Simulation summary

We ran mBEEF on tetragonal BaAuSn$_3$ (1 0 0) (I4mm) (10.0 Å thick layer) (remark: doubtful: it includes the strain energy of another functional's geometry) and found that its surface formation energy is 0.5 J/m^2.
When orthorhombic Y$_2$Ge$_5$ (1 0 0) (Pmmn) (9.7 Å thick layer) is calculated with PET-OMat-S (machine-learned potential), the surface formation energy is 1.0 J/m^2.
We ran DFT (r2SCAN) on orthorhombic Ba$_6$Mg$_2$In (0 1 0) (Fmmm) (14.9 Å thick layer) and found that its surface formation energy is 0.2 J/m^2.
We ran r2SCAN+D3(BJ) on orthorhombic MgZn$_2$S$_2$Se (1 0 0) (Imm2) (5.8 Å thick layer) and found that its surface formation energy is 0.7 J/m^2.
When the (100) surface of BeCd3Te4 (I-42m) (6.3 Å film) is calculated with hybrid DFT (HSE06), the surface formation energy is 0.7 J/m^2.
When orthorhombic V$_3$WRu$_2$ (0 1 0) (Cmmm) (19.1 Å thick layer) is calculated with DFT (r2SCAN), the surface formation energy is 3.1 J/m^2.
When tetragonal Pd$_2$Ag$_2$Al (1 1 0) (I4/mmm) (8.2 Å thick layer) is calculated with DFT-PBEsol, the surface formation energy is 1.4 J/m^2.
When tetragonal Ta$_8$Au (0 0 1) (I4/mmm) (3.4 Å thick layer) is calculated with PET-OMAD-S (machine-learned potential), the surface formation energy is 2.7 J/m^2.
When orthorhombic BaCaCdAs$_2$ (1 1 0) (Cmc2$_1$) (8.6 Å thick layer) is calculated with r2SCAN+D3(BJ)-ATM, the surface formation energy is 1.0 J/m^2.
We ran DFT (r2SCAN) on orthorhombic MnCo$_2$ (0 0 1) (Cmcm) (3.9 Å thick layer) (remark: doubtful) and found that its surface formation energy is 1.1 J/m^2.
We ran r2SCAN+rVV10 on trigonal RuRhCoAl$_3$ (11$\bar{2}$0) (P3m1) (8.3 Å thick layer) (remark: doubtful: it includes the strain energy of another functional's geometry) and found that its surface formation energy is 2.7 J/m^2.
When orthorhombic SrMgZn$_2$F$_8$ (0 1 0) (Cmmm) (10.6 Å thick layer) is calculated with hybrid DFT (HSE06), the surface formation energy is 0.4 J/m^2.
When tetragonal BeZnSn$_2$As$_4$ (1 0 0) (I$\bar{4}$2m) (11.5 Å thick layer) is calculated with DFT (LDA) (remark: doubtful: it includes the strain energy of another functional's geometry), the surface formation energy is 1.0 J/m^2.
When tetragonal yttrium dicarbide (0 0 1) (I4/mmm) (15.4 Å thick layer) is calculated with DFT-PBEsol, the surface formation energy is 1.2 J/m^2.
We ran DFT (r2SCAN) on tetragonal TaNb$_2$Mo$_3$ (1 0 1) (P4/mmm) (9.1 Å thick layer) and found that its surface formation energy is 3.1 J/m^2.
When the (110) surface of Ir2CoGe4 (C2/m) (9.8 Å film) is calculated with HISS+SOC (remark: doubtful: it includes the strain energy of another functional's geometry), the surface formation energy is 1.7 J/m^2.
When trigonal La$_2$Pt$_2$SbP (11$\bar{2}$0) (P3m1) (8.8 Å thick layer) is calculated with optB88-vdW (remark: doubtful: it includes the strain energy of another functional's geometry), the surface formation energy is 1.1 J/m^2.
When monoclinic BaMg$_3$Ga$_2$ (1 1 0) (C2/m) (8.8 Å thick layer) is calculated with HSE03 (remark: doubtful: it includes the strain energy of another functional's geometry), the surface formation energy is 0.8 J/m^2.
We ran DFT (r2SCAN) on the (001) surface of LiAlSi2O6 (C2/c) (9.8 Å film) and found that its surface formation energy is 1.6 J/m^2.
We ran hybrid DFT (HSE06) on the (110) surface of Ca2MgPAs (Cmc21) (12.2 Å film) and found that its surface formation energy is 1.1 J/m^2.
We ran vdW-DF3-opt2 on orthorhombic BaYAgSe$_3$ (1 1 0) (Cmcm) (8.1 Å thick layer) (remark: doubtful: it includes the strain energy of another functional's geometry) and found that its surface formation energy is 0.7 J/m^2.
We ran PET-OMat-S (machine-learned potential) on cubic MgScNiCu (1 1 0) (F$\bar{4}$3m) (6.6 Å thick layer) and found that its surface formation energy is 1.2 J/m^2.
When monoclinic cobalt metagermanate (0 0 1) (9.9 Å thick layer) is calculated with r2SCAN+rVV10 (remark: doubtful: it includes the strain energy of another functional's geometry), the surface formation energy is 1.5 J/m^2.
We ran AM05 on monoclinic Ba$_2$Hf$_3$O$_8$ (1 1 0) (C2/m) (5.7 Å thick layer) (remark: doubtful: it includes the strain energy of another functional's geometry) and found that its surface formation energy is 0.9 J/m^2.